Compound, Symmetry, Case, Theory, Remark, Result
Hf₂PtS₅Se, -, "two-dimensional (2D) nanosheet, +1% in-plane uniaxial strain perpendicular to the shortest lattice vector", HSE06@PBE, -, calculated min. direct gap 2.102 eV
Cr₃SnO₈, C2/m, "+2.25% (001) biaxial strain, out-of-plane dimension fixed", DFT (LDA), -, calculated band-gap energy 0.00 eV
MnMoCS, P-6m2, -, PW91, -, density of states within about 0.2 eV of the Fermi energy 0.844 states/eV per atom; electron spin polarization in an energy window around EF 6.64 %; largest local magnetic moment (spin contribution) 2.239 Bohr magnetons
half-Heusler TiNiSi, -, -, DFT-PBE, -, minimum optical phonon frequency ω_min at the Γ point (imaginary modes negative) 295.0 cm⁻¹
MoReS₂Se₂, P-6m2, -, DFT-HSE06, -, magnetization M 0.14 Bohr magnetons per atom
ZnHgTe₂, R3m, (0001) in-plane biaxial strain of +1%, DFT (LDA), without LO-TO splitting, highest optical phonon frequency at Γ 182 cm⁻¹
Al₂AsSb, P3m1, -, DFT (LDA), -, aggregate shear-wave velocity VS 2.933 km s⁻¹; Debye temperature from elastic constants 331.0 K
wurtzite gallium monoarsenide, -, (0001) in-plane biaxial strain of -1.2%, PBE+D3(BJ), -, ΔE vs. the undeformed cell 3.483 meV atom⁻¹; direction-averaged in-plane stress σip (positive for tension) -2.048 GPa
Pt₄S₃Se₅, P3m1, ordered P3m1 structure with 12% unlike-atom pairs, PET-OMat-S (machine-learned potential), doubtful: it includes the strain energy of another functional's geometry, E_f -0.37 eV atom⁻¹
Ag₃Cu₃Sn₂, Pm, -, PET-OMAD-S (machine-learned potential), without LO-TO splitting, highest optical phonon frequency at Γ 191 cm⁻¹
Zn₂SSe, P-4m2, (001) in-plane biaxial strain of -1%, DFT-PBE, -, total (electronic + ionic) dielectric constant 10.0
B₃NPAs, P3m1, -, DFT-PBEsol, doubtful: it includes the strain energy of another functional's geometry, E_f -0.07 eV atom⁻¹
MoFeAl6, C2/m, +1.2% biaxial strain in the (100) plane, DFT (LDA), -, cell volume per atom 13.8 A^3/atom
CoFeB, Ima2, (001) in-plane biaxial strain of +1.6%, DFT-PBEsol, -, maximum distance from B to its first-shell neighbors 2.157 angstrom; strain perpendicular to the (001) plane -1.292 %
stannic sulfide, -, two-dimensional (2D) nanosheet, PET-MAD-S 1.6 (machine-learned potential), -, minimum optical phonon frequency ω_min at the Γ point (imaginary modes negative) 190.7 cm⁻¹
B2 YZn, Pm-3m, -, DFT-r2SCAN, -, density of states within about 0.2 eV of the Fermi energy 0.898 states/eV per atom; average band velocity magnitude at EF 3.891 10⁵ m/s